First-principles data

HSE06 run on Ta3Cu2 (space group I4/mmm), at 4 GPa finished: frequency of the lowest Γ-point optical mode (negative values denote imaginary frequencies) = 100.3 cm^-1
HSE06 run on BaSr3O3 (space group R3m) finished: ρ_calc = 3.858 g cm⁻³, mean NN distance = 2.442 Å, a-axis lattice constant = 8.216 Å, c = 9.899 Å, mean nearest-neighbour (NN) distance of barium for a coordination number of 3 = 2.548 Å, mean nearest-neighbour (NN) distance of strontium for a coordination number of 3 = 2.429 Å
PBEsol run on RbCrF6 (space group R-3, No. 148) (remark: without LO-TO splitting) finished: highest phonon wavenumber at q = 0 (without LO–TO splitting) = 653 cm^-1
HSE03 run on K2SF4Cl2 (space group I4/m, No. 87) finished: atomic volume = 22 Å³ per atom
r2SCAN+rVV10 run on AgZnVO4 (space group I-4), +1.6% biaxial strain in the (100) plane, other dimensions held finished: strain energy per atom = 3.407 meV per atom, average in-plane stress (tensile positive) = 2.220 GPa
r²SCAN run on NiSbO2 (space group C2221, No. 20) finished: magnetic moment per atom = 0.3 μB/atom
PET-OMAD-S (machine-learned potential) run on HfZrTiN3 (space group P-3m1, No. 164) finished: Hill-averaged shear modulus G_H = 143.0 GPa, Hill-averaged Young's modulus = 360.7 GPa, elastic modulus C11 = 428.6 GPa, elastic modulus C12 = 137.2 GPa, elastic modulus C13 = 187.4 GPa, elastic modulus C33 = 384.4 GPa
PBEsol run on AlGaSe5 (space group I-4, No. 82) finished: formation enthalpy = -0.5 eV/atom
r²SCAN run on Zr4CN3 (space group Pm-3m) finished: atomic volume = 12 Å³ per atom
PBEsol run on CsInTe2 (space group I-4m2, No. 119) (remark: doubtful) finished: average high-frequency dielectric constant = 7.311, Tr(κ_L)/3 at 300 K = 1.160 W m-1 K-1, in-plane (⊥ c) lattice thermal conductivity at 300 K = 1.363 W m-1 K-1, phonon thermal conductivity along the c-axis at 300 K = 0.753 W m-1 K-1, κ_l,avg (300 K, no isotope scattering) = 1.167 W m-1 K-1, isotropically averaged refractive index n(λ → ∞) = 2.704
PBEsol run on HfZn3 (space group Pm-3m, No. 221) finished: bulk modulus K = 114 GPa
PBEsol run on SrMg2InGe (space group I4mm, No. 107) finished: atomic volume = 25 Å³ per atom
r2SCAN+rVV10 run on Ge3Sc2Se2Te4 (space group R3m) finished: ρ_calc = 5.497 g cm⁻³, mean NN distance = 2.754 Å, a-axis lattice constant = 3.985 Å, c = 64.33 Å, avg. NN distance at the Sc site (6 neighbors) = 2.903 Å
LDA run on ZrZnSb2 (space group Amm2, No. 38), in the ZrAlSb2 lattice (remark: doubtful) finished: ⟨v_F⟩ = 4.910 10⁵ m/s
HSE12 run on Cu4Bi (space group I4/m, No. 87) finished: calculated energy band gap = 0.0 eV
r²SCAN run on Hf3Ta3Sn2 (space group R32) finished: formation enthalpy = -0.1 eV/atom